Within ωB97M-V//ωB97X-D3(BJ), gaseous CHF2CF2CHF2 (name: 1,1,2,2,3,3-hexafluoropropane) (remark: the ion is at best metastable) is found to have a F 2p share of the extra electron's orbital in the fragmented anion of 55 %, a C 2p share of the extra electron's orbital in the fragmented anion of 41 %, a share of the extra electron's orbital in the fragmented anion that lies outside the free atoms' occupied shells of 4 % and a root-mean-square radius of the extra electron's orbital in the fragmented anion of 1.8 Å.